| compound | symmetry | system | theory | remark | result |
|---|---|---|---|---|---|
| Cu2HgGeS3Te (0 1 0) | Cm | 11.9 Å thick film | optB88-vdW | - | ionization potential (IP) 5.59 eV |
| YGe2NbO6 (0 1 0) | Amm2 | 9.3 Å thick film | SOGGA | doubtful: it includes the strain energy of another functional's geometry | E_surf 0.60 J/m2 |